Calculated properties

Formula	Space group	System	Theory	Remark	Substitution energy [eV]
Ag<sub>3</sub>Cu	P4/nmm, no. 129	Cd substitutional on Ag (site 3 of 3), 1 in 24	r2SCAN	-	-0.22
Ti<sub>4</sub>RuNi<sub>3</sub>	P4/mmm, no. 123	Co substitutional on Ru, 1 in 4	PET-OMat-S (machine-learned potential)	-	0.59
chalcopyrite cadmium silicon phosphide	-	Ga substitutional on Si, 1 in 8	LDA	doubtful: it includes the strain energy of another functional's geometry	0.78
AuZnGe	F-43m, no. 216	Cd substitutional on Au, 1 in 8	PBEsol	doubtful	0.98
La<sub>2</sub>RuNi<sub>3</sub>	R-3m, no. 166	Zr substitutional on La, 1 in 8	r²SCAN-L	doubtful: it includes the strain energy of another functional's geometry	0.00
CdSiN<sub>2</sub>	Pna2<sub>1</sub>, no. 33	O substitutional on N (site 2 of 2), 1 in 16	PBEsol	-	-1.29
Ag<sub>3</sub>AsO<sub>4</sub> (silver arsenate)	P-43n, no. 218	Pt substitutional on Ag, 1 in 12	HSE06	-	1.45
CaIn<sub>2</sub>O<sub>4</sub> (calcium indate)	Cmcm, no. 63	F substitutional on O (next to 2 Ca and 3 In), 1 in 16	r²SCAN+D3(BJ)-ATM	doubtful: it includes the strain energy of another functional's geometry	0.22
Ruddlesden-Popper Ba<sub>2</sub>ZrO<sub>4</sub>	-	Ti substitutional on Zr, 1 in 5	r²SCAN+D3(BJ)	-	0.83
Sn<sub>2</sub>Si<sub>3</sub>C<sub>2</sub>Ge<sub>3</sub>	C2, no. 5	Sb substitutional on Sn, 1 in 6	r²SCAN+rVV10	-	0.66
reidite (ZrSiO4)	I41/a	S substituting for O, 1 in 16	HSE06	-	5.51
Ga<sub>6</sub>Al<sub>2</sub>As<sub>7</sub>Sb	Pmm2, no. 25	N substitutional on As (site 3 of 4), 1 in 14	HSE06	doubtful: it includes the strain energy of another functional's geometry	1.16